formula  space group  system  method  remark  result
bixbyite In2O3  Ia-3  N on O's site next to a vacancy of In, charge 0, spin 1, on the In site with 6 O at a mean 2.19 Å, about C1 symmetry, nucleus: In with 5 O at 2.13 to 2.17 Å and 1 N at 2.50 Å, 2.5 Å from the atom with the most spin  r2SCAN on HSE06 geometries  -  e²Qq/h of ¹¹⁵In 187 MHz; net spin within the atom's Voronoi cell 0.031 electrons
Ge(100)-(2×1):H with one H per dimer Ge  -  ordered monolayer of the alkene C9H10 (Ge-H* + R-CH=CH2 → Ge-CH2CH2R*, R = benzyl), 3.13 molecules per nm², 2 per cell  rev-vdW-DF2  this kind of calculation missed its lab check; such changes were mostly too negative  vacuum level shift ΔE_vac on coating, excluding band bending -0.66 eV
unsupported 4-cation-layer ZrO2 (001) slab cleaved from the tetragonal P42/nmc phase  -  indexed on a 3.6 × 3.6 × 5.2 Å cell, with 2 H2O taken up on each face per 26 Å² cell  r2SCAN+rVV10  not checked against measurements; it may have no barrier to the lower form; sensitive to the arrangement of H; only metastable; the k-mesh can miss a band edge  VBM depth below the mean vacuum level of the two faces 5.29 eV; electron affinity E_vac − E_C (avg. of both sides) 0.68 eV
ferroelectric Pca2_1 ZrO2(001) film sandwiched between Ti-terminated TiN(111) electrodes under short-circuit conditions  -  8 cation planes thick, rock-salt TiN strained to fit the film, abrupt single-domain model, polarization counted from cubic fluorite, with 1/2 O added for each outermost cation at its top interface, polarized away from the top interface  LDA on r2SCAN+rVV10 geometries  not checked against measurements; a band edge is near the Fermi level in r2SCAN+rVV10, so carriers may spill into the film; electrons in the film probably pin an interface's barrier; a band edge is near the Fermi level in r2SCAN+rVV10, so carriers may spill into the film in the reference capacitor; electrons in the film probably pin an interface's barrier in the reference capacitor  ΔΦ_Bn (top interface, vs. stoichiometric interface) -0.21 eV
amorphous In-Zn-O with In:Zn = 1:1  -  O atom (bonded to 3 In and 1 Zn at 2.04 to 2.28 Å), defect-free, quenched sample 7  r2SCAN with semicore states  such values missed their lab check; a learned potential made the glass  ¹⁷O C_Q 2.15 MHz
Ta substituted for Si at the (211) twin boundary of C11b-type WSi2  -  one solute atom per 0.85 nm²  DFT (r2SCAN)  not checked against measurements  Rice-Wang strengthening energy per solute atom (positive = strengthening, negative = embrittling), solute in its most stable site on either fracture surface 0.70 eV; change in work of separation per unit area (solute at its most stable site on either fracture surface) 0.13 J m⁻²; E(solute at its most stable site on either fracture surface) − E(solute substituted in bulk WSi2) -2.40 eV
antipolar orthorhombic (Pbca) Hf0.5Zr0.5O2 with Al on 12.5% of the cation sites and compensating vacancies on 3.12% of the O sites  -  clamped to the polar phase's (001) plane at 0% biaxial strain, in its own lowest orientation, one quasi-random Hf14Zr14Al4O62 cell  HSE06 on r2SCAN+rVV10 geometries  not checked against measurements; a more distorted form of the stress-free polar phase is lower  offset of the highest occupied level from that of the polar Pca2_1 film, aligned at the anions 0.09 eV; lowest unoccupied level relative to that of the polar Pca21 film, aligned at the anions 0.50 eV
stack of two α-In2Se3-type In2S3 quintuple layers in the AcBbA BcCaB configuration with their tetrahedrally coordinated sides toward the van der Waals gap  -  at +4% biaxial strain, sites lettered from the bottom, anions in capitals  rev-vdW-DF2 with spin-orbit coupling  not checked against measurements  change in average atomic-site electrostatic potential from the bottom layer to the top layer 57.2 mV
solid Zr(C6H10NO)2(NEt2)2 (C6H10NO has SMILES CN=C(C)C=C(C)[O-])  -  molecular crystal, space group C2/c, 2 formula units per primitive cell  rev-vdW-DF2  this method missed its lab check on differences between like compounds; melting and decomposition are ignored; this method overstates metal-organics' vapor pressures, on average over tenfold; this functional's sublimation energies depend on the pseudopotentials  vapour pressure at 25 °C expressed as log₁₀(p/Pa) -4.2; vapour pressure at 100 °C expressed as log₁₀(p/Pa) 0.4; vapour pressure at 150 °C expressed as log₁₀(p/Pa) 2.6; vapour pressure at 200 °C expressed as log₁₀(p/Pa) 4.3; solid–vapour equilibrium temperature at 1 Torr 411 K
gas-phase ligand exchange MoO2F2 + CH3CH(CH3)OH → MoO2(CH3CH(CH3)O)F + HF  -  -  r2SCAN-D4//ωB97X-D3(BJ)  the same calculation in ωB97M-V missed its lab check on activation energies; the saddle lies below the separated products  Δ‡H at 298 K (singlet PES, referenced to separated reactants) -9.1 kJ mol⁻¹
reaction Rh(MeCp)(chd)* → Rh(chd)* + (MeCp)* on Rh(100)  -  chd: 1,3-cyclohexadiene  RPBE//rev-vdW-DF2  the path may rise further; only an estimate, as no saddle converged  apparent activation barrier, referenced to the gas-phase reactant 0.38 eV
bare amorphous InGaZnO4  -  one impact of a neutral 5 eV F atom, incident along the normal, aimed at a point 0.1 Å from the highest In atom, on a line that passes 1.69 Å from O at the top and 0.10 Å from In 1.2 Å below the top, slab at 0 K, depths below the host's highest atom, negative above it  r2SCAN molecular dynamics  one trajectory, not a mean; a learned potential made the glass  projectile depth at 56.4 fs -1.34 Å; projectile depth at 74.4 fs -1.99 Å